First-principles data

Q: What does rev-vdW-DF2 give for tantalum disulphide (space group R-3m)?
A: The lattice parameter a is 3.349 Å, the lattice constant c is 18.17 Å, the mass density is 6.918 g/cc and the mean nearest-neighbour distance is 2.474 Å.
Experiment gives TaS2 (phase not stated) a density of 6.86 g/cm³.